compound	symmetry	system	method	remark	formation energy [eV/atom]	experiment
normal spinel magnesium orthostannate	Fd-3m	-	DFT (LDA)	-	-2.6	-
silver indium sulfide	I4/mcm	-	DFT-PBEsol	-	-0.2	-
YPtGa	P-62m	-	DFT-PBEsol	-	-1.1	-
Eu2AlTaO6	Fm-3m	-	PBE+U	-	-3.5	-
Na<sub>2</sub>Li<sub>4</sub>MnO<sub>5</sub>	I4mm	-	PBE+U	-	-1.8	-
TiGeO4	Cmmm	-	DFT-PBE	-	-2.3	-
titanium carbide	P6<sub>3</sub>/mmc	-	DFT-PBEsol	-	-0.6	TiC (Fm-3m): formation enthalpy = -183.7 kJ/mol (298 K, composition close to stoichiometric)
Zr3Mo3GaSn	R3	-	DFT-PBEsol	-	-0.2	-
NbTi<sub>3</sub>O<sub>8</sub>	P2/m	-	DFT-PBEsol	-	-3.1	-
AgInO2	R3m	-	revPBE	doubtful: it includes the strain energy of another functional's geometry	-0.8	-
B2 thorium monophosphide	-	-	PET-OMat-S (machine-learned potential)	-	-1.2	ThP (Fm-3m): formation enthalpy = -83.2 kcal/mol (single crystal, 298 K)
Hf<sub>2</sub>TiTe<sub>6</sub>	P-3m1	-	DFT (LDA)	doubtful: it includes the strain energy of another functional's geometry	-0.8	-
Hf<sub>2</sub>PbSi	Pmn2<sub>1</sub>	-	PET-OMat-S (machine-learned potential)	-	-0.2	-
NbMoO<sub>5</sub>	I4mm	-	DFT-PBEsol	-	-2.2	-
Co<sub>2</sub>Ni<sub>2</sub>SiGe<sub>3</sub>	Pm	-	MACE-MPA-0 (machine-learned potential)	-	-0.3	-
V<sub>2</sub>NbC<sub>3</sub>	P-3m1	-	MACE-MPA-0 (machine-learned potential)	-	-0.4	-
KYHf<sub>2</sub>O<sub>6</sub>	P4/mmm	-	MACE-MPA-0 (machine-learned potential)	-	-3.3	-
Ca3BN2Br3	R32	-	DFT (LDA)	doubtful: it includes the strain energy of another functional's geometry	-2.0	-
Ni3Cu3Sn2	Pm	-	DFT-r2SCAN	-	-0.1	-
CaLa<sub>3</sub>In<sub>4</sub>	I4mm	-	SevenNet-0 (machine-learned potential)	doubtful: it relaxed to a cell whose proportions differ from the given one's by over 8%	-0.5	-
LiMgAuSn	F-43m	-	DFT-PBEsol	-	-0.4	-
SbP<sub>2</sub>	P2<sub>1</sub>/m	-	r2SCAN+D3(BJ)	doubtful: it includes the strain energy of another functional's geometry	0.2	-
orthorhombic Ba2FeSnO6 (barium iron tin oxide)	Pmmm, orthorhombic	-	DFT-PBEsol	-	-2.1	-
In2SbBi	P4mm	-	PET-OMat-S (machine-learned potential)	doubtful: it includes the strain energy of another functional's geometry	0.0	-
monoclinic ordered SnS0.25Se0.25Te0.5	P2/m, No. 10	-	DFT-PBEsol	doubtful: it includes the strain energy of another functional's geometry	-0.3	-
HfZrAlN<sub>3</sub>	P3m1	-	DFT-r2SCAN	-	-1.7	-
HfZrCN	P2/m	started as P2/m (form 1)	SevenNet-0 (machine-learned potential)	-	-1.4	-
MgY<sub>4</sub>ScOs<sub>2</sub>	R-3m	-	optB88-vdW	doubtful: it includes the strain energy of another functional's geometry	-0.1	-
Ge<sub>3</sub>Si<sub>2</sub>C<sub>3</sub>	Amm2	-	PW91	doubtful: it includes the strain energy of another functional's geometry	0.7	-
In2GaN3	Imm2	-	PET-MAD-S 1.6 (machine-learned potential)	-	-0.3	-
yttrium indium oxide	R32	-	DFT-r2SCAN	-	-2.8	-
HgV2P4O14	P-1	-	PBE+U	-	-2.5	-